monoclinic WO$_2$(SeO$_3$) [Cc, no. 9]
functional: r2SCAN meta-GGA
elastic constant C$_{46}$: -12.6 GPa

trigonal ordered CdTe$_{0.5}$Se$_{0.5}$ [P3m1, no. 156]
functional: r²SCAN+rVV10
F$_{vib}$(50 K): 18 meV per atom
F$_{vib}$(100 K): 10 meV per atom
F$_{vib}$(200 K): -20 meV per atom
F$_{vib}$(298 K): -63 meV per atom
F$_{vib}$(600 K): -236 meV per atom
F$_{vib}$(1000 K): -527 meV per atom

Sr3Ge2B6O16 [P-1]
functional: r2SCAN meta-GGA
remark: without LO-TO splitting
highest phonon wavenumber at q = 0 (without LO–TO splitting): 1372 cm^-1

orthorhombic CrSi$_2$ [Fddd, no. 70], calculated at 300 K
functional: r2SCAN meta-GGA
cutoff frequency for 50% of the phonon heat transport: 181 cm^-1
cutoff frequency for 90% of the phonon heat transport: 338 cm^-1